DFT results

Rb₄HCl₃ in #65
functional: LDA
volume per atom: 31.2 A^3/atom

CdZn₃TeSe₃ in #6
functional: HISS
calculated lowest direct band-gap energy E_dir: 2.158 eV

Ag₂LiGaF₆ in #225
functional: MS2
CBM effective mass: 0.45 m₀

In2GaAlP3As in Cm
functional: r²SCAN
remark: without LO-TO splitting
highest Γ-point phonon frequency: 398 cm^-1

LaIr₂In₂ in #139
functional: MACE-MPA-0 (machine-learned potential)
lowest zone-centre optic mode frequency (negative when imaginary): -39.86 cm^-1

Pd2NiSi6 in P-3m1
functional: PBEsol
lowest zone-centre optic mode frequency (negative when imaginary): 42.27 cm^-1
300 K lattice-scattering resistivity in the basal plane: 20.29 micro-ohm cm
ρ_c (phonon-limited, 300 K): 27.63 micro-ohm cm
electron-phonon coupling strength λ: 0.477
electronic mean free path at room temperature: 6.946 nm

ZrAuAl in #216
functional: LDA
compression modulus: 137 GPa

Cu₇Te in #225
functional: PBEsol
intrinsic resistivity at 300 K: 15.2 micro-ohm cm

As₂OSeS in #1, -2.4% biaxial (010) strain at constant perpendicular cell length
functional: rVV10
elastic strain energy: 4.579 meV/atom
mean in-plane normal stress in the tension-positive convention: -1.502 GPa

SrRuGe₃ in #107
functional: PBEsol+DMFT
largest persistent d-electron local moment in the paramagnet: 0.098 μ_B
largest instantaneous d-shell magnetic moment: 1.433 μ_B
effective mass enhancement: 1.072

V2AlC in R3m
functional: WC
remark: doubtful: it includes the strain energy of another functional's geometry
ΔE relative to P63/mmc: 13.49 meV/atom

Sr4Te2BrCl3 in Cm
functional: r2SCAN+rVV10
energy relative to the composition-weighted average of Sr₂TeBr₂ and Sr₂TeCl₂ in their P3̄m1 forms: 5.271 meV/atom